| Compound | Case | Method | Remark | Offset of the highest occupied level from that of the polar Pca2_1 film, aligned at the anions [eV] | Conduction band minimum relative to that of the polar Pca21 film (aligned at the anions) [eV] |
|---|---|---|---|---|---|
| tetragonal (P42/nmc) Hf0.5Zr0.5O2 with Sn on 6.25% of the cation sites | clamped to the polar phase's (001) plane at -2% biaxial strain, in its own lowest orientation, one quasi-random Hf15Zr15Sn2O64 cell | HSE06 on r2SCAN+rVV10 geometries | not checked against measurements | -0.10 | 0.10 |